DFT results

aniline adsorbed on chlorinated α-Al2O3(0001), with 5.1 terminal Cl and 5.1 bridging OH per nm², coverage 0.73 per nm², reacted: C6H8N (with H from the surface, unbound) | rev-vdW-DF2//r2SCAN+rVV10 (remark: not checked against measurements; other products may be lower) | reactive adsorption energy relative to the gas-phase molecule (negative = exothermic) -1.65 eV
ScAl7N8 [Cm], Ir substituting for Al, ordered alloy, 2a site coordinated by 4 N at an average distance of 1.91 Å, under the growth conditions most favorable for this defect, Δμ_Ir = 0 eV and Δμ_Al = -2.23 eV relative to the elemental phases | r2SCAN with HSE06 band edges (remark: the host itself is unstable; the chemical potentials are unsure; the defect may not keep this charge in a larger cell; an unsure finite-size correction; not checked against measurements) | defect formation energy ΔH_D,q (q = +4, E_F = E_V) 1.04 eV